DFT results

crystal, case, functional, remark, result
bare Ta(110) slab, "surface Ta atom (bonded to H and 10 Ta, and to Ge of the adsorbate; 0.1 Å above the adsorbate-free surface's top heavy atom; one of 2 alike) beside reacted GeH4 (split into GeH (on Ta) and 3 × H (on Ta)), at a coverage of 0.81/nm²", r2SCAN ΔSCF on r2SCAN+rVV10 geometries, "its lab check passed, but had no case like this; other products may be lower", "Ta 4f7/2 core-level binding energy (CLBE, Fermi-level reference, aligned to one measured peak) 21.93 eV; Ta 4f7/2 CLS relative to the substrate component 0.36 eV; Ta 4f7/2 CLS in the initial-state approximation, relative to the substrate peak 0.38 eV; Ta 4f7/2 core-level shift from the substrate line (final-state part only) -0.02 eV"
distorted cubic TaN(100) without adsorbates, "surface Ta atom (bonded to 5 N and H, and to C of the adsorbate; 0.7 Å below the adsorbate-free surface's top heavy atom; one of 2 alike) beside intact adsorbed InMe3, at a coverage of 0.65/nm²", r2SCAN ΔSCF on r2SCAN+rVV10 geometries, "its lab check passed, but had no case like this; the thin slab distorts; the surface is metastable, as it has a lower form; the slab is probably too thin, so it may be 0.4 eV off; its calibration, in a metal, may not carry over; at best metastable, as a reacted form is lower", "Ta 4f7/2 core-level binding energy (CLBE, Fermi-level reference, aligned to one measured peak) 23.97 eV"